DFT results

Q: What does PBEsol give for K2SF2Cl4 [I4/mmm]?
A: The E_form is -1.43 eV atom⁻¹.

Q: What does r2SCAN give for Li2MgI4 [P-1, no. 2]?
A: The E_form is -1.42 eV atom⁻¹.